DFT results

[DFT-PBEsol] La3Al11 [Immm], Zn substituting for Al (10-fold site), 4.55% Zn: density of states within about 0.4 eV of the Fermi level = 0.334 states/eV per atom
[DFT-PBEsol] SiSn [Imm2]: energy of formation = 0.15 eV/atom
[DFT-HSE06] YNbO₄ (yttrium orthoniobate) [P2/c, monoclinic], (010) surface plane, 10.8 Å film: ionization energy = 8.10 eV
[DFT-PBE] Mg₂Cd₄S₃Se₃ [P-3m1, trigonal]: lattice constant a = 3.906 Å, lattice constant c = 19.29 Å
[DFT-PBE] NbZrCN [R3m, rhombohedral]: density of states within about 0.4 eV of the Fermi level = 0.326 states/eV per atom
[DFT-PBE] KScBr4 [Cmmm], (010) surface, 10.6 Å film: mean distance to the nearest neighbour = 2.765 Å, distance between the film's outermost nuclei = 9.335 Å, shortest distance between two atoms = 2.622 Å
[r²SCAN+D3(BJ)] TaMoSe4 [Cm], sheet, 2 layers: mean distance to the nearest neighbour = 2.551 Å, height between the outermost atoms = 9.742 Å, mean spacing of the layers = 6.398 Å
[RPBE] AlInAs₂ [R3m, rhombohedral], neutral Al-on-As antisite defect (next to 1 Al and 3 In), 32-atom cell (remark: doubtful): net spin moment of the cell = 0.149 μB, largest spin moment on one atom = 0.011 μB